Simulation summary

At the fully quasi-harmonic phonons in HSE06 (with r2SCAN's k-mesh correction) level, rhombohedral O12 W1 Y6 (space group R$\bar{3}$) shows a HSE06 fully quasi-harmonic mean linear CTE at room temperature of 9.2 ppm/K.